Ag2CuCoO4 (space group P2/m) (temperature: 300, mass of: Cu, mass: 197.0) was studied in Boltzmann equation in the hybrid HSE06, with Cu's mass set to 197, where its mean width of the phonons, as a share of their frequency, at 300 K by the Boltzmann equation in HSE06, with one element's mass changed equals 0.65 %, its share of the lattice thermal conductivity that is tunnelling between modes at 300 K by the Boltzmann equation in HSE06, with one element's mass changed equals 0.44 %, its share of the heat-carrying phonons' scattering that is by four-phonon collisions at 300 K by the Boltzmann equation in HSE06, with one element's mass changed equals 14.6 % and its free path beyond which half of the heat is carried at 300 K by the Boltzmann equation in HSE06, with one element's mass changed equals 96.8 nm.

Na2Zn3Al (space group R-3m) was studied in r²SCAN, where its bulk modulus equals 45 GPa.